Calculated properties

## Pb7S2Se2Te3 (P-1), (110) surface, 8.5 Å thick film
HISS+SOC results
remark: doubtful: it includes the strain energy of another functional's geometry
surface energy σ: 0.23 J/m²

## Cs2Rb2OAt2 (I4/mmm), (100) surface, 14.2 Å thick film
r2SCAN results
surface energy σ: 0.17 J/m²

## TiAu2Al (P4/mmm), (110) surface, 4.3 Å thick film
MS0 results
remark: doubtful: it includes the strain energy of another functional's geometry
surface energy σ: 1.30 J/m²

## Sc2Pt2In (P4/mbm), (100) surface, 11.3 Å thick film
r2SCAN results
surface energy σ: 1.54 J/m²

## MgPd2Ag6 (C2/m), (001) surface, 6.0 Å thick film
MACE-MPA-0 (machine-learned potential) results
surface energy σ: 0.91 J/m²

## Sc2PtSn (P4/mmm), (110) surface, 9.3 Å thick film
PBEsol results
surface energy σ: 1.00 J/m²

## Fe5CoPt4 (Pmmm), (110) surface, 6.5 Å thick film
PET-OMat-S (machine-learned potential) results
surface energy σ: 1.82 J/m²

## ordered Ba0.25Ca0.75Se (P4/mmm), (110) surface, 6.1 Å thick film
MACE-MPA-0 (machine-learned potential) results
surface energy σ: 0.29 J/m²

## ordered Cd0.2Zn0.8Se0.2Te0.8 (Imm2), (100) surface, 4.3 Å thick film
PET-OMat-S (machine-learned potential) results
surface energy σ: 0.18 J/m²

## Ru2CoAl3 (P4/nmm), (100) surface, 10.4 Å thick film
r2SCAN results
remark: doubtful: it includes the strain energy of another functional's geometry
surface energy σ: 2.49 J/m²

## Sc2ZnGa (Fm-3m), (110) surface, 11.7 Å thick film
r2SCAN results
surface energy σ: 1.42 J/m²

## HfTiMoNi (F-43m), (110) surface, 4.4 Å film
PBEsol results
surface energy σ: 2.15 J/m²

## LaPtGe3 (I4mm), (100) surface, 6.7 Å film
WC results
remark: doubtful: it includes the strain energy of another functional's geometry
surface energy σ: 0.94 J/m²

## AuAg4In (Cmmm), (100) surface, 8.2 Å thick film
LDA results
remark: doubtful: it includes the strain energy of another functional's geometry
surface energy σ: 1.24 J/m²

## CrMoCN (P3m1), (11-20) surface, 8.3 Å thick film
PET-OMat-S (machine-learned potential) results
surface energy σ: 2.07 J/m²

## rock-salt chromium(III) nitride (Fm-3m), (001) surface, 6.1 Å thick film
LDA results
remark: not the ground state; doubtful: it includes the strain energy of another functional's geometry
surface energy σ: 1.73 J/m²

## PdAg2 (I4/mmm), (001) surface, 5.9 Å film
PET-OMAD-S (machine-learned potential) results
surface energy σ: 1.14 J/m²

## PdNi4 (C2/m), (100) surface, 10.8 Å film
rMS-RPBEl results
remark: doubtful: it includes the strain energy of another functional's geometry
surface energy σ: 1.96 J/m²

## scheelite-type ScVO4 (I41/a), (001) surface, 7.9 Å film
PBEsol results
surface energy σ: 0.63 J/m²

## MgLa3Al2 (P-3m1), (11-20) surface, 8.0 Å film
PBEsol results
surface energy σ: 0.98 J/m²

## LaCO (C2/m), (010) surface, 4.0 Å film
MACE-MPA-0 (machine-learned potential) results
surface energy σ: 0.91 J/m²

## TlCO2H (Pnna), (001) surface, 8.7 Å film
HSE06 results
surface energy σ: 0.19 J/m²

## InAlSe2 (P-1), (010) surface, 20.2 Å film
PBEsol results
surface energy σ: 0.17 J/m²

## Ni3AuInBi (P3m1), (11-20) surface, 6.6 Å film
PBEsol results
surface energy σ: 0.94 J/m²